CaAlGa3O7 (#1); B1WC (remark: doubtful: it includes the strain energy of another functional's geometry); enthalpy of mixing ΔH_mix from the C2/c end members CaGa4O7 and CaAl4O7: 2.201 meV atom⁻¹